At the HSE06 ΔSCF on r2SCAN+rVV10 geometries level, a surface Ga atom (bonded to 3 As, and to Br of the adsorbate; 0.2 Å below the adsorbate-free surface's top heavy atom) beside reacted HBr (split into Br (on Ga) and H (on As)) on clean GaAs(110) surface (at a coverage of 0.74/nm²) (remark: its lab check passed, but had no case like this; its calibration, in a metal, may not carry over; other products may be lower) shows a Ga 2p3/2 core ionization energy (relative to the vacuum level of the surface with no adsorbate, calibrated using one experimental peak) of 1121.59 eV. According to PBEsol, magnesium- and titanium-codoped wurtzite GaN, with 16.7% and 16.7% of cation sites occupied, respectively ((0001) film, ε_xx = ε_yy = 0%, single SQS cell (Ga32Mg8Ti8N48)) (remark: not checked against measurements) has an a of 3.233 Å and a c of 5.184 Å. According to HSE06 ΔSCF on r2SCAN+rVV10 geometries, an Al atom (in AlCl2; bonded to 2 Cl, and to 2 N and Al of the surface) of reacted AlCl3 (split into AlCl2 (on Al and N) and Cl (on Al)) on clean AlN(10-10) surface (at a coverage of 1.08/nm²) (remark: not checked against measurements; other products may be lower) has an E_B(Al 2p3/2) − E_B(Al 2p3/2 of Al bonded to 3 Cl in gas-phase AlCl3) of -2.84 eV. According to a collision-limit estimate on ωB97M-V//PBE0-D3(BJ) with Lindemann falloff, the gas-phase reaction cyclo[C(CH3)CH2CH2CH2CH] → cyclo[C(CH3)CH2CH2CHCH] + H (remark: not checked against measurements) has an upper bound on the rate constant as log10(k/s⁻¹), 300 °C, 100 Pa N2 of -15.0. At the HSE06+D3(BJ) level, an interstitial H defect in the near-interface region of an amorphous HfO2/monolayer MoS2 stack (site in a-HfO2 at 0.2 Å from interface no. 1, bound to 1 O in the +1 state and to 1 Hf in the -1 state) (remark: one site in one model; one charge is only metastable; this method missed its lab check; includes rebonding) shows a configuration coordinate displacement ΔQ for the +1/-1 transition of 13.2 amu^½ Å. At the r2SCAN+rVV10 level, the reaction Si-O + H2 → Si-H + H-O of one molecule with one Si-O bond in glassy SiO2 (initial adsorbate-free structure, one representative bond, r = 1.63 Å, attacked atom Si (neighbors O ×4), leaving atom O (neighbors Si ×2, bond angle 142°)) (remark: a learned potential made the glass) shows a net charge on the attacked Si by Bader partitioning of 3.28 e and a q_Bader(leaving O) of -1.63 e. At the r2SCAN+rVV10 level, an MFM capacitor at V = 0 (film: Pca21 HfO2 (001), both electrodes: MoN (0001) with Mo termination) (8 cation planes thick, NiAs-type MoN strained to fit the film, abrupt single-domain model, polarization counted from cubic fluorite, at the interface that the polarization points toward) (remark: not checked against measurements; the electrode is strained by up to 5.7%) shows a height of the first electrode layer above the film's outermost cations of 2.52 Å, a vertical buckling in the electrode's terminating layer at the interface of 0.21 Å, a Bader charge per unit area of the electrode half nearer the interface of 0.15 e/nm², a Bader atomic charge averaged over the film's outermost O atoms of -1.25 e and a height of the film's outermost O atom relative to its last cation plane of 0.88 Å. At the r2SCAN-D4/SMD//B3LYP-D4 with 12 explicit outer waters level, the aqueous equilibrium [Co(H2O)6]³⁺ + C2H3O2⁻ ⇌ [Co(C2H3O2)(H2O)5]²⁺ + H2O (ligand, in any protonation state: acetate) (remark: the same calculation in ωB97M-V/SMD missed its lab check; the method's mean absolute error on like measurements is 1.9 log units) shows a log10 K_assoc at T = 25 °C of 5.8.